First-principles data

MACE-MPA-0 (machine-learned potential) run on Si4CSn3 (Pm, No. 6) finished: lowest optical phonon frequency at Γ (imaginary shown as negative) = 56.96 cm-1
rigid-ion Morse (force field) run on ScAlO3 (Cm) finished: lowest optical phonon frequency at Γ (imaginary shown as negative) = 97.73 cm-1
PET-OMat-S (machine-learned potential) run on TiCrO3 (R3c) finished: lowest optical phonon frequency at Γ (imaginary shown as negative) = -420.2 cm-1
PET-OMAD-S (machine-learned potential) run on Ti2MoNi (Fm-3m, No. 225) finished: lowest optical phonon frequency at Γ (imaginary shown as negative) = 204.7 cm-1
PET-OMat-S (machine-learned potential) run on InGaPAs (R3m, No. 160), under biaxial strain of +1% in the (0001) plane, other dimensions fixed finished: lowest optical phonon frequency at Γ (imaginary shown as negative) = 54.51 cm-1
PBE run on Li2Ca2Mg2O5 (P-3m1, No. 164) finished: lowest optical phonon frequency at Γ (imaginary shown as negative) = 123.4 cm-1, one-third of the trace of the high-frequency dielectric tensor = 3.466
MEAM (force field) run on B1 TiC, ε_biax = +3% in the (111) plane finished: lowest optical phonon frequency at Γ (imaginary shown as negative) = 674.7 cm-1
MACE-MPA-0 (machine-learned potential) run on Ba3HfZr2O9 (Cmmm, No. 65) finished: lowest optical phonon frequency at Γ (imaginary shown as negative) = 74.67 cm-1
PBEsol run on MgCd2ZnSe4 (Amm2, No. 38), ε_[100] = -1.2%, uniaxial finished: lowest optical phonon frequency at Γ (imaginary shown as negative) = 35.04 cm-1
PET-MAD-S 1.6 (machine-learned potential) run on Y2PCl2F (Pmmm, No. 47) finished: lowest optical phonon frequency at Γ (imaginary shown as negative) = -205.4 cm-1
PBEsol run on In4P3As (Amm2, No. 38) finished: lowest optical phonon frequency at Γ (imaginary shown as negative) = 46.88 cm-1
rev-vdW-DF2 run on Ag2PbSbI (P3m1, No. 156), using the Ag2PbAsI cell parameters finished: lowest optical phonon frequency at Γ (imaginary shown as negative) = 40.06 cm-1